First-principles data

Crystal  Space group  System  Theory  Remark  Result
3C-SiC(001)-2x1, H-covered except at the site  -  reaction SiHCl3(g) → SiCl3* + H* (dissociative adsorption) at the two atoms of one dimer (bare Si and bare Si), 1.52 nm² surface cell  r²SCAN+rVV10  -  length of the new Si-Si bond in the product 2.44 Å; length of the new H-Si bond in the product 1.48 Å
β-Si3N4(0001) with 6.0 NH2 and 6.0 NH per nm²  -  etch step (*N)SiF3 + HF(g) + HF(g) → *NH + HF(g) + SiF4(g) (HF breaking the last Si-N back bond, with a second HF as the proton's relay; once the site has reacted with 2 HF; the site also has a dative bond), 1.50 nm² cell  r²SCAN+rVV10  this method missed its lab check on barriers; a higher saddle may lie on the way; a lower path may exist; the reference surface relaxed to a lower form; the saddle covers only a later part of the step; the saddle covers only part of the step  reverse barrier (from the adsorbed products) 2.42 eV
BAs (boron monoarsenide)  F-43m  under uniaxial strain perpendicular to (110), in-plane lattice parameters fixed  r2SCAN  -  volume change (at 18% tensile strain) 18.0 %; volume change (at 21% tensile strain) 21.0 %; volume change (at 24% tensile strain) 24.0 %; volume change (at 27% tensile strain) 27.0 %; volume change (at 30% tensile strain) 30.0 %
bilayer of HfSSe (S-Hf-Se from the bottom) on HfSe2 in AbC AcB stacking  -  stacking notation starts at the bottom, capitals mark anions, common in-plane lattice imposed on the layers  LDA  not checked against measurements; rough, as the gap is nearly or fully closed  valence band maximum relative to the vacuum above -5.468 eV; conduction band minimum relative to the vacuum above -5.335 eV
adsorbate-free Ni(111) surface  -  ordered monolayer of the phosphonic acid C8H19O3P (R-PO(OH)2 → RPO3H* + ½ H2, R = octyl), grafting density 3.21 molecules/nm², 1 per simulation cell  optB88-vdW on rev-vdW-DF2 geometries  not checked against measurements  reaction energy per molecule (from the uncoated surface and the gas, negative if favourable) -2.41 eV
amorphous In-Ga-Zn oxide (In:Ga:Zn = 1:1:2)  -  O atom (neighbours Zn at 1.86 Å (which has 3 O), Ga at 1.87 Å (4 O), Ga at 1.89 Å (4 O); 3.33 Å from the defect) at an O vacancy (charge +2; the missing O was bonded to 2 In and 1 Ga; nearest metals In at 2.3 Å, In at 2.3 Å, Ga at 3.2 Å, Ga at 3.3 Å and Ga at 3.3 Å)  r²SCAN with half a core hole  such values missed their lab check; a learned potential made the glass; includes a lasting rearrangement of the glass  shift of the onset of the O K-edge absorption (relative to the same atom without the defect) -0.35 eV; shift of the centroid of the O K-edge absorption (relative to the same atom without the defect) -0.04 eV
α-cristobalite SiO2(101) with 4.9 single Si-OH groups per nm²  -  reaction O-Sb(OEt)2* + H → O-Sb(OEt)* + EtOH (ligand's removal by a hydrogen atom; following O-H* + Sb(OEt)3 → O-Sb(OEt)2* + EtOH; the grafted Sb is bonded to one O of the surface), 1.63 nm² surface cell  ωB97M-V//r²SCAN+rVV10 with a CCSD(T) cluster correction  not checked against measurements; a lower path may exist  activation barrier (from the adsorbed state) 0.71 eV; transition-state energy (relative to the separated reactants) 0.71 eV; reverse barrier (from the adsorbed products) 2.28 eV; overall barrier (largest rise from any state to a later one, desorption included) 0.82 eV
m-zirconium(IV) oxide  -  (Si_Zr + Al_Zr) complex, charge 0, spin 1/2, about C1 symmetry, nucleus: Zr with 7 O at 2.04 to 2.36 Å, 2.16 Å from the atom with the most spin  HSE06  a lower, rearranged state exists  quadrupole coupling eQVzz/h of ⁹¹Zr 30.2 MHz; field-gradient asymmetry η 0.79; net spin on the atom (in its Voronoi cell) -0.005 electrons; net s spin on the atom (in its PAW sphere) -0.002 electrons; net d spin on the atom (in its PAW sphere) -0.004 electrons
diffusion of the pair of substitutional S and a vacancy on Si sites along the coincidence interface of Si-terminated CoSi2(111) with β-Si3N4(0001)  -  periodic interface cell with 4:1 surface cells, 0° between the lattices, Si3N4 strain -1.2% × -1.2%  r2SCAN  this method missed its lab check; an idealized interface; depends on the coverage, as the cell is narrow  migration barrier (along [-101]) 2.17 eV; migration barrier (along [1-21]) 2.17 eV; migration barrier in the easiest direction minus the bulk's 0.08 eV; migration barrier in the easiest direction minus the bulk's, plus the segregation energy -0.56 eV
a free-standing (101) film of 6 cation layers cut from tetragonal (P42/nmc) ZrO2  -  indexed on a 3.6 × 3.6 × 5.2 Å cell, bare, doped with 2 Sm for Zr and 1 O vacancy per 45 Å² cell, dopants in the middle layers  r²SCAN+rVV10  not checked against measurements; the doped film is only metastable  mean change on doping in the bond vectors of cation layer 1 (counted from the surface, mean of both faces) 0.17 Å; mean change on doping in the bond vectors of cation layer 2 (counted from the surface, mean of both faces) 0.16 Å; mean change on doping in the bond vectors of cation layer 3 (counted from the surface, mean of both faces) 0.38 Å
F⁻ attack on a SiH2(OH)-GeH3 cluster representing SiGe with Si–Ge bond rupture in aqueous medium  -  3 additional explicit water molecules, 1 M etchant, associative mechanism  PBE0-D3(BJ)/SMD//B3LYP-D4  this method missed its lab check; no saddle was found, so a constrained structure stands in for it  Gibbs energy of the first transition state relative to the separated reactants (Si-F forms, 25 °C) 36.9 kJ/mol
zinc-blende aluminum monophosphide  F-43m  F_i, charge state -1  HSE06  rough, as an atom is too loosely held to be harmonic  on-site force constant of F (softest direction) 3.7 eV/Å²; on-site force constant of F (intermediate direction) 5.0 eV/Å²; on-site force constant of F (stiffest direction) 5.4 eV/Å²
In solute at the Σ5(310)[001] STGB in fcc Rh  -  solute on the Rh site 2.9 Å away from the interface plane, boundary area of 0.91 nm² per solute atom  r2SCAN  this method missed its lab check  segregation energy from a substitutional site in bulk Rh (negative if bound) -0.05 eV
(2×1)-reconstructed Si(100) surface with one Si–OH and one Si–H per dimer, all Si–OH on the same side of the row  -  N atom (in C12H31MoN4; bonded to H, 2 C and Mo; donating an H bond to O) of reacted Mo(NtBu)2(NMe2)2 (turned into C12H31MoN4 (with H from the slab, on O)), surface concentration Γ = 0.42 nm⁻²  PBEsol ΔSCF on r²SCAN+rVV10 geometries  its lab check passed, but had no case like this; the surface is metastable, as it has a lower form; other products may be lower  core-level N 1s binding energy (from the vacuum level of the adsorbate-free surface, calibrated to one measured line) 404.45 eV
clean GaP(110) surface  -  etch step CH3Cl(g) → CH3 (on 1 P) + Cl (on 1 Ga) (CH3Cl breaking its C-Cl bond), 1.25 nm² surface cell  transition-state theory on ωB97M-V//r²SCAN+rVV10  not checked against measurements  log10 of the rate of crossing the barrier in s⁻¹ (from the gas at 1 Torr, per free site, 25 °C) -4.7; log10 of the rate of crossing the barrier in s⁻¹ (from the gas at 1 Torr, per free site, 250 °C) -1.9; log10 of the rate of crossing the barrier in s⁻¹ (from the gas at 1 Torr, per free site, 600 °C) -0.2; log10 of the rate constant of crossing the barrier in s⁻¹ (from the adsorbed state, 25 °C) -3.5; log10 of the rate constant of crossing the barrier in s⁻¹ (from the adsorbed state, 250 °C) 3.1; log10 of the rate constant of crossing the barrier in s⁻¹ (from the adsorbed state, 600 °C) 6.7
amorphous Ga-Zn oxide (Ga:Zn = 5:1)  -  O atom (bonded to 3 Ga and 1 Zn; 3.88 Å from the defect) at an O vacancy (charge +2; the missing O was bonded to 2 Ga and 2 Zn; nearest metals Ga at 2.2 Å, Ga at 2.4 Å, Zn at 2.5 Å, Zn at 2.8 Å and Ga at 3.4 Å)  r2SCAN  not checked against measurements; a learned potential made the glass; without the cell's charged background, about 0.2 eV higher per unit of positive charge; with the core hole its sign may differ  initial-state O 1s binding-energy shift (relative to its element's mean in the defect-free film) 0.09 eV; initial-state O 1s binding-energy shift (relative to the same atom without the defect) -0.18 eV
bare Ir(111) slab  -  C atom (in C4H10AlO; bonded to H, O and 2 C) of the adsorbed product of the step AlMe2(OiPr) → AlMe(OiPr)* + Me*, surface concentration Γ = 0.98 nm⁻²  PBEsol ΔSCF on r²SCAN+rVV10 geometries  its lab check passed, but had no case like this; the product may have lower forms  core-level C 1s binding energy (from the Fermi level, calibrated to one measured line) 285.67 eV
gas-phase oxidative addition Rh(hfac)(CO)2 + HI → RhH(hfac)I(CO)2  -  hfac: hexafluoroacetylacetonate  r²SCAN-D4//ωB97X-D3(BJ)  the same calculation in ωB97M-V missed its lab check on transition metals' reaction enthalpies  reaction enthalpy at 298 K -30.9 kJ/mol
Ge (germanium)  -  (Li_i + Va_Ge) complex, total magnetic moment 1 μB for q = -2 and 0 μB for q = -3  r2SCAN  less sure for a partly filled level; depends on the cell's size  mass-weighted displacement ΔQ between the charge states (-2/-3) 1.13 amu^½ Å; largest displacement of an atom between the charge states (-2/-3) 0.06 Å
antipolar orthorhombic (Pbca) Hf0.5Zr0.5O2 with La on 6.25% of the cation sites, compensating vacancies on 1.56% of the O sites and uncompensated vacancies on 3.12% of the O sites  -  stress-free, one quasi-random Hf15Zr15La2O61 cell  r²SCAN+rVV10  not checked against measurements  energy relative to the polar Pca21 phase -9.4 meV per formula unit
cleavage of adsorbed SiBrI3 into adsorbed SiI3 and one Br adatom on the Si-terminated (021) face of TiSi2 in the C49 structure (lattice constants ordered a < c < b)  -  -  harmonic transition-state theory on optB88-vdW//rev-vdW-DF2  the same calculation in rev-vdW-DF2 missed its lab check on barriers; the surface itself rearranges; an adsorbate has partly split; a lower path, on which other bonds change too, may exist; further bonds break past the saddle  log10 of the backward rate constant in s⁻¹ (300 °C, per site at unit coverages) -5.0
ZnTe (zinc telluride)  -  Sn_Zn, ground-state configuration in each charge state  DD-r²SCAN  not checked against measurements  isotropic principal value of the elastic dipole (positive if it expands the crystal) (charge +2, Fermi level at the valence band top) 8.1 eV
amorphous In-Zn oxide (In:Zn = 1:1)  -  O atom (bonded to 1 In and 2 Zn at 1.91 to 2.11 Å), defect-free, quenched sample 5  LAK on r²SCAN geometries  such values missed their lab check; a learned potential made the glass  quadrupole coupling C_Q of ¹⁷O 3.96 MHz
O-site Cl dopant in a-In2O3  -  -  r2SCAN  a learned potential made the glass; not checked against measurements; a lower hop is often missed; one hop doesn't show how mobile it is  standard deviation over sites of the lowest single-hop barrier (charge +1, Cl moves to another place) 0.34 eV
an N dangling bond (backed by two Ga and one Al) with added F near the interface of Al2O3 on Al0.25Ga0.75N(0001)  -  1.3 Å into the Al0.25Ga0.75N from interface 2, the N face, (000-1), of Al0.25Ga0.75N against Al2O3  HSE06  one site in one model; the site was built around H, so may be tight; a lower structure may be missing; not checked against measurements  binding energy (positive if bound) relative to interstitial F 5.1 Å into the Al0.25Ga0.75N (Fermi level at the VBM of Al0.25Ga0.75N) 3.62 eV
amorphous Al2O3 on amorphous InGa3Zn2O8  -  O atom (bonded to 1 Ga at 1.74 Å and 1 Zn at 1.81 Å with an angle of 123°; 4.0 Å from the defect's centre; 0.8 Å into the amorphous InGa3Zn2O8 from the interface) at N on O's site with added H (charge +6; 1.6 Å into the amorphous InGa3Zn2O8 from the interface) in a stack  r²SCAN ΔSCF on HSE06 geometries  atoms' shifts narrowly missed their lab check; one small model of the interface; includes a wider rearrangement of the stack; an unsure alignment  core-level O 1s binding-energy shift (relative to the same atom without the defect) 0.15 eV
Ru  P63/mmc  N-O pair (interstitial N and interstitial O), 96-site supercell, 2.48 Å apart, sharing 2 host neighbours, N beside 6 Ru, O beside 4 Ru  PBEsol on rescaled r²SCAN geometries  not checked against measurements  binding energy (positive if they attract) -0.166 eV
C on O's site with added H near the interface of amorphous Al2O3 on amorphous In3GaZn2O8  -  5.3 Å into the amorphous In3GaZn2O8 from interface 1  HSE06  one site in one model; one charge is only metastable; the passivant doesn't stay bonded at the defect; includes a wider rearrangement of the stack; an unsure charge correction; its depth differs with its charge; this method missed its lab check  transition level above valence band of amorphous In3GaZn2O8 (+5/+4) 6.99 eV
near-interface V_S, amorphous HfO2 on 1L MoS2  -  1.5 Å deep in single-layer MoS2 (interface 1), Mo-coordinated site, CN = 3  HSE06+D3(BJ)  one site in one model; a nearby site is lower; a lower state of another sort isn't counted; a broken-symmetry spin state; this method missed its lab check  vertical level above valence band of monolayer MoS2 (charge -1 to -2) 2.22 eV; relaxation energy after the vertical transition (charge -1 to -2) 0.23 eV; vertical level above valence band of monolayer MoS2 (charge -2 to -1) 1.83 eV; relaxation energy after the vertical transition (charge -2 to -1) 0.16 eV; mass-weighted displacement ΔQ between the charge states (-1/-2) 1.6 amu^½ Å
surface-hydroxylated m-HfO2(001) (7.6 OH_br/nm²)  -  O atom (bonded to C, and to 2 Hf of the surface; accepting an H bond from O) of intact adsorbed CO2, surface concentration Γ = 0.95 nm⁻²  r²SCAN ΔSCF on r²SCAN+rVV10 geometries  not checked against measurements; a bond of the surface opens  core-level O 1s binding-energy shift (relative to O bonded to C in gaseous CO2) -4.64 eV; initial-state part of the O 1s shift (relative to O bonded to C in gaseous CO2) -1.60 eV; final-state (screening) part of the O 1s shift (relative to O bonded to C in gaseous CO2) -3.04 eV
InGaZnO4 (indium gallium zinc oxide)  P2/m  (Li_Zn + Hf_In) complex, Ga and Zn ordered in rows, charge +1, spin 1/2, on the In site with 6 O at a mean 2.19 Å, about C1 symmetry, nucleus: In with 6 O at 2.16 to 2.23 Å, 4.63 Å from the atom with the most spin  DD-PBE0 on HSE06 geometries  -  quadrupole coupling eQVzz/h of ¹¹⁵In 198 MHz; net spin on the atom (in its Voronoi cell) 0.000 electrons
a-InGaO (In:Ga = 3:1)  -  H atom (of a hydroxyl; nearest O at 0.973 and 2.40 Å; its O has In at 2.16 Å (which has 6 O), In at 2.24 Å (4 O)) at interstitial H (charge -1; as a hydroxyl; nearest metals In at 2.5 Å, Ga at 2.7 Å, In at 2.8 Å, In at 2.8 Å and In at 3.1 Å)  LAK on r²SCAN geometries  such values missed their lab check, which had only other elements; a learned potential made the glass; metals trap two of the electrons, and in HSE06 such forms are almost never as stable as charge +1  quadrupole coupling C_Q of ²H 0.277 MHz; field-gradient asymmetry η 0.03